## La₂AcNi₆B₆C₃ (I4/mmm, tetragonal)
DFT (r2SCAN) results
shear modulus of elasticity: 69 GPa
tensile modulus: 182 GPa

## scandium tantalum carbide (Sc₄TaC₄) (C2/m, monoclinic)
DFT (r2SCAN) results
formation enthalpy: -0.70 eV atom⁻¹

## LaRuAl (Pnma), (101) surface
RPBE results
RPBE molecular adsorption energy of N₂: -0.73 eV

## sodium hafnium nitride (NaHf₂N₃) (P6₃/mmc, hexagonal), (0001) slab
DFT (r2SCAN) results
remark: may be polar
surface energy: 2.03 J m⁻²

## LiGdHg₁₀Se₄S₈ (P1, triclinic)
hybrid DFT (HSE06) results
calculated energy band gap: 0.80 eV

## CsThCuPo₃ (Pnma, orthorhombic)
r2SCAN+rVV10 results
shear modulus of elasticity: 11 GPa
tensile modulus: 28 GPa

## KHgB₂CN (Cm, monoclinic)
r2SCAN+rVV10 results
remark: the magnetic order is undecided
maximum magnetic moment on an individual atom: 0.06 Bohr magnetons
spontaneous magnetization: 0.02 T
abs(P(E_F)): 1 %

## Ga(OH)₂F (P1̄, triclinic)
DFT (r2SCAN) results
electron effective mass m*: 0.43 mₑ

## Zr₃InC₂Bi (P2₁/m, monoclinic)
DFT (r2SCAN) results
calculated density: 7.89 g/cm³
cohesive energy E_c: 6.05 eV atom⁻¹
density of states at the Fermi level: 0.244 per eV per atom

## rubidium mercury bromide (RbHgBr₃) (P4/mmm, tetragonal)
r2SCAN+rVV10 results
calculated density: 5.49 g/cm³
energy relative to the most stable decomposition products: 13 meV atom⁻¹
cohesive energy E_c: 2.35 eV atom⁻¹

## scandium tungsten oxide (Sc₂WO₆) (C2/c, monoclinic)
DFT (r2SCAN) results
calculated density: 6.30 g/cm³
energy relative to the most stable decomposition products: 76 meV atom⁻¹
cohesive energy E_c: 6.81 eV atom⁻¹

## Sc₂Zr₁₀Ga₄C₇Br (R3m, rhombohedral)
DFT (r2SCAN) results
calculated density: 6.13 g/cm³
energy relative to the most stable decomposition products: 50 meV atom⁻¹
cohesive energy E_c: 6.36 eV atom⁻¹
density of states at the Fermi level: 0.25 per eV per atom